At the binary-encounter-Bethe (BEB) theory on Hartree-Fock orbitals with an ωB97M-V threshold level, gaseous TaI3 (name: tantalum triiodide) (remark: not checked against measurements; Hartree-Fock's electronic state may differ from DFT's; a ground state's spin is unsure) shows a total EI cross section (8 eV) of 0.111 Å², a total EI cross section (10 eV) of 0.418 Å², a total EI cross section (12 eV) of 1.85 Å², a total EI cross section (15 eV) of 5.91 Å², a total EI cross section (20 eV) of 11.2 Å² and a total EI cross section (30 eV) of 16.7 Å².
According to binary-encounter-Bethe (BEB) theory on Hartree-Fock orbitals with an ωB97M-V threshold, gaseous BH(NMe2)2 (name: bis(dimethylamino)borane) (remark: not checked against measurements) has a total EI cross section (8 eV) of 0.0270 Å², a total EI cross section (10 eV) of 0.420 Å², a total EI cross section (12 eV) of 0.918 Å², a total EI cross section (15 eV) of 2.12 Å², a total EI cross section (20 eV) of 5.70 Å² and a total EI cross section (30 eV) of 11.4 Å².
According to binary-encounter-Bethe (BEB) theory on Hartree-Fock orbitals with an ωB97M-V threshold, gaseous Y(OH) (name: hydroxoyttrium) (remark: not checked against measurements; Hartree-Fock's electronic state may differ from DFT's) has a total EI cross section (8 eV) of 1.53 Å², a total EI cross section (10 eV) of 2.95 Å², a total EI cross section (12 eV) of 3.97 Å², a total EI cross section (15 eV) of 5.09 Å², a total EI cross section (20 eV) of 6.39 Å² and a total EI cross section (30 eV) of 7.51 Å².
At the binary-encounter-Bethe (BEB) theory on Hartree-Fock orbitals with an ωB97M-V threshold level, gaseous ScF2 (name: scandium difluoride) (remark: not checked against measurements; Hartree-Fock's electronic state may differ from DFT's) shows a total EI cross section (8 eV) of 0.181 Å², a total EI cross section (10 eV) of 0.587 Å², a total EI cross section (12 eV) of 0.921 Å², a total EI cross section (15 eV) of 1.29 Å², a total EI cross section (20 eV) of 2.08 Å² and a total EI cross section (30 eV) of 3.50 Å².
At the binary-encounter-Bethe (BEB) theory on Hartree-Fock orbitals with an ωB97M-V threshold level, gaseous MgCl(NMe2) (name: chloro(dimethylamido)magnesium) (remark: not checked against measurements) shows a total EI cross section (8 eV) of 0.0326 Å², a total EI cross section (10 eV) of 0.460 Å², a total EI cross section (12 eV) of 0.870 Å², a total EI cross section (15 eV) of 2.49 Å², a total EI cross section (20 eV) of 5.67 Å² and a total EI cross section (30 eV) of 9.96 Å².
According to binary-encounter-Bethe (BEB) theory on Hartree-Fock orbitals with an ωB97M-V threshold, gaseous RhCp(thf) (name: (cyclopentadienyl)(tetrahydrofuran)rhodium) (remark: not checked against measurements; Hartree-Fock's electronic state may differ from DFT's) has a total EI cross section (8 eV) of 0.596 Å², a total EI cross section (10 eV) of 1.69 Å², a total EI cross section (12 eV) of 3.07 Å², a total EI cross section (15 eV) of 5.72 Å², a total EI cross section (20 eV) of 11.3 Å² and a total EI cross section (30 eV) of 19.8 Å².
According to binary-encounter-Bethe (BEB) theory on Hartree-Fock orbitals with an ωB97M-V threshold, gaseous IrCp (name: (cyclopentadienyl)iridium) (remark: not checked against measurements; Hartree-Fock's electronic state may differ from DFT's) has a total EI cross section (8 eV) of 0.381 Å², a total EI cross section (10 eV) of 1.15 Å², a total EI cross section (12 eV) of 2.42 Å², a total EI cross section (15 eV) of 4.42 Å², a total EI cross section (20 eV) of 7.95 Å² and a total EI cross section (30 eV) of 12.9 Å².
According to binary-encounter-Bethe (BEB) theory on Hartree-Fock orbitals with an ωB97M-V threshold, gaseous Mo(cod)(CO)2 (name: dicarbonyl(1,5-cyclooctadiene)molybdenum) (remark: not checked against measurements; Hartree-Fock's electronic state may differ from DFT's) has a total EI cross section (8 eV) of 0.433 Å², a total EI cross section (10 eV) of 1.62 Å², a total EI cross section (12 eV) of 3.16 Å², a total EI cross section (15 eV) of 5.82 Å², a total EI cross section (20 eV) of 11.6 Å² and a total EI cross section (30 eV) of 20.7 Å².